Calculated properties

Q: What does r2SCAN give for the titanium niobium nitride TiNbN2 (P2/m) ((001)-plane biaxial strain: +1.6%)?
A: The density of states within about 0.4 eV of the Fermi level is 0.438 states/eV per atom, the energy relative to the unstrained cell is 7.694 meV/atom and the mean in-plane stress, positive in tension is 7.684 GPa.

Q: What does PBE give for Pt7NiGe3Si5 (Pm) (+2.4% biaxial strain in the (001) plane)?
A: The density of states within about 0.4 eV of the Fermi level is 0.270 states/eV per atom.